Simulation summary

Within r2SCAN and r2SCAN+rVV10, TmTlS2 in R-3m is found to have a static permittivity of 22.0.

Within r2SCAN+U and HSE06, CrMnO3 in P-1 is found to have a static permittivity of 12.1.

Within DFT (r2SCAN), ZnO in R3m is found to have a static permittivity of 9.2. Experiment gives ZnO (P63mc) a static permittivity of 8.84.

KAs4O6Cl in P6/mmm was studied in r2SCAN and r2SCAN+rVV10, where its static permittivity equals 11.7.